formula	system	theory	remark	k_ion (Maxwellian electrons, k_BT = 2 eV) [m³/s]	k_ion (Maxwellian electrons, k_BT = 3 eV) [m³/s]	k_ion (Maxwellian electrons, k_BT = 5 eV) [m³/s]	k_ion (Maxwellian electrons, k_BT = 10 eV) [m³/s]
gaseous InH2(NH2)	name: amidodihydridoindium	binary-encounter-Bethe (BEB) theory on G0W0 levels//ωB97X-D3(BJ)	not checked against measurements	2.9e-16	2.1e-15	1.3e-14	6e-14